{"formula": "amorphous InGaZnO4 (cooled at 270 K/ps)", "case": "In atom (bonded to 6 O; 3.83 Å from the defect) at an O vacancy holding one H (charge -1; as H on metal; the missing O was bonded to 1 In, 1 Ga and 2 Zn; nearest metals Zn at 1.7 Å, Zn at 1.8 Å, Ga at 1.8 Å, In at 2.6 Å and Zn at 3.3 Å)", "xc": "r²SCAN", "remark": "such values missed their lab check, which had only other elements; a learned potential made the glass; it may ionize in a larger cell; metals trap two of the electrons, and in HSE06 such forms are almost never as stable as charge +1", "quadrupole coupling constant C_Q of ¹¹⁵In [MHz]": -187, "quadrupolar asymmetry parameter η_Q": 0.77}